At the HSE06 level, Cl1 O3 Sc1 Sr2(100) surface [P4/nmm] (film 8.1 angstroms in thickness) shows a mean distance to the nearest neighbour of 2.268 Å, a distance between the film's outermost nuclei of 6.723 Å and a shortest distance between two atoms of 1.944 Å. At the r2SCAN level, a (10-10)-oriented surface of Au7Ag2 intermetallic [P-31m] (film 8.6 angstroms in thickness) shows a mean distance to the nearest neighbour of 2.814 Å, a distance between the film's outermost nuclei of 7.215 Å and a shortest distance between two atoms of 2.788 Å. At the r2SCAN level, a (11-20)-oriented surface of HfPdNiAl intermetallic [P-6m2] (film 8.3 angstroms in thickness) shows a mean distance to the nearest neighbour of 2.501 Å, a distance between the film's outermost nuclei of 6.314 Å and a shortest distance between two atoms of 2.379 Å. According to r2SCAN, a (100)-oriented surface of titanium molybdenum vanadium oxide (TiMoVO6) [P4_2nm] (film 9.4 angstroms in thickness) has a mean distance to the nearest neighbour of 1.846 Å, a distance between the film's outermost nuclei of 9.402 Å and a shortest distance between two atoms of 1.727 Å. At the r2SCAN level, a (001)-oriented surface of palladium telluride (Pd4Te) [P-42_1c] (film 11.5 angstroms in thickness) shows a mean distance to the nearest neighbour of 2.604 Å, a distance between the film's outermost nuclei of 9.719 Å and a shortest distance between two atoms of 2.584 Å. According to r2SCAN, a (10-10)-oriented surface of nickel copper tin antimonide (Ni6Cu3Sn2Sb) [P-3m1] (film 7.2 angstroms in thickness) has a mean distance to the nearest neighbour of 2.470 Å, a distance between the film's outermost nuclei of 5.734 Å and a shortest distance between two atoms of 2.403 Å. At the r2SCAN level, a (001)-oriented surface of Rh3Ni2CuAl6 intermetallic [C2/m] (film 12.4 angstroms in thickness) shows a mean distance to the nearest neighbour of 2.496 Å, a distance between the film's outermost nuclei of 10.59 Å and a shortest distance between two atoms of 2.425 Å. According to r2SCAN, a (110)-oriented surface of NbIr8 intermetallic [I4/mmm] (film 11.6 angstroms in thickness) has a mean distance to the nearest neighbour of 2.681 Å, a distance between the film's outermost nuclei of 9.524 Å and a shortest distance between two atoms of 2.655 Å. At the PBEsol level, a (100)-cut slab of CrRh8 intermetallic (film thickness ~8 Å, {110}-oriented with respect to the parent cubic axes, Au in place of the outermost Rh) shows a mean distance to the nearest neighbour of 2.564 Å, a height between the outermost atoms of 6.991 Å and a distance from a replaced site to the nearest atom of the rest of the film of 2.745 Å. According to r2SCAN, a (11-20)-oriented surface of CrIr2Pd intermetallic [R-3m] (film 4.0 angstroms in thickness) has a mean distance to the nearest neighbour of 2.466 Å, a distance between the film's outermost nuclei of 2.749 Å and a shortest distance between two atoms of 2.094 Å. At the HSE06 level, the (001) surface of ScCrO3 [Pnma] (5.0 Å film) (remark: not the ground state) shows a mean distance to the nearest neighbour of 1.932 Å, a distance between the film's outermost nuclei of 3.993 Å and a shortest distance between two atoms of 1.893 Å. According to r2SCAN, a (100)-oriented surface of nickel tin selenide (Ni6SnSe2) [I4mm] (film 7.3 angstroms in thickness) has a mean distance to the nearest neighbour of 2.357 Å, a distance between the film's outermost nuclei of 6.130 Å and a shortest distance between two atoms of 2.249 Å.